Calculated properties

* Ge3Sn2SiN8 (space group No. 6): PBEsol+D3 (remark: doubtful) hole effective mass (harmonic mean over directions) 1.828 m_0
* Sc2AlN3 (space group C2/c): RPBE hole effective mass (harmonic mean over directions) 0.411 m_0
* Li4Zn4As3P (space group No. 215): RPBE hole effective mass (harmonic mean over directions) 0.132 m_0, alloy formation enthalpy from the F-43m parent compounds LiZnP and LiZnAs 3.768 meV atom⁻¹
* Al3In3WO12 (space group No. 146): DFT-r2SCAN hole effective mass (harmonic mean over directions) 6.022 m_0